DFT results

Q: What does LAK give for CTe2 in Pa-3, #205 (remark: doubtful: it includes the strain energy of another functional's geometry)?
A: The energy relative to the Ibam structure is 665.8 meV/atom.